First-principles data

According to r2SCAN+rVV10, an unsupported 8-cation-layer HfO$_{2}$ (011) slab cleaved from the antipolar Pbca phase (H$_{2}$O adsorbed on both surfaces at 3 per 72 Å² each, indexed to lattice parameters 10.0, 5.2 and 5.0 Å) (remark: not checked against measurements) has a surface stress component parallel to the 7.25 Å lattice vector (positive = tensile) of 2.26 N/m, a surface stress f$_{⊥}$ (perpendicular to the 7.25 Å cell edge, positive for tension) of -0.72 N/m and a magnitude of the surface stress f$_{xy}$ (x along the 7.25 Å cell edge) of 0.36 N/m.